Calculated properties

When Ag on Sn's site in rutile SnO2 [P42/mnm] (charge +1, atom: Sn with 6 O at 2.05 to 2.08 Å, 3.2 Å from the defect) is calculated with r2SCAN ΔSCF (remark: such values missed their lab check, which had only other elements), the core-level Sn 3d binding-energy shift (relative to the perfect crystal) is 0.27 eV, the initial-state part of the Sn 3d shift (relative to the perfect crystal) is 0.35 eV and the final-state (screening) part of the Sn 3d shift (relative to the perfect crystal) is -0.08 eV.